Computed values

Crystal & System & Functional & Remark & Core-level Ru 3d5/2 binding energy (from the Fermi level, calibrated to one measured line) [eV] & Core-level Ru 3d5/2 binding-energy shift (relative to the substrate's own line) [eV] & Initial-state part of the Ru 3d5/2 shift (relative to the substrate's own line) [eV] & Final-state (screening) part of the Ru 3d5/2 shift (relative to the substrate's own line) [eV] \\
\hline
clean Ru(0001) & surface Ru atom (bonded to H and 9 Ru, and to Si of the adsorbate; 0.1 Å above the adsorbate-free surface's top heavy atom; one of 2 alike) beside reacted SiH2Cl2 (split into Cl2Si (on Ru) and 2 × H (on Ru)), 0.99 nm⁻² coverage & r²SCAN ΔSCF on r²SCAN+rVV10 geometries & its lab check passed, but had no case like this; other products may be lower & 279.64 & -0.35 & -0.40 & 0.05 \\